First-principles data

When GdLaPd4 (F-43m) (+2% biaxial strain in the (001) plane, other dimensions held) is calculated with GGA-PBEsol, the calculated band gap is 0.0 eV.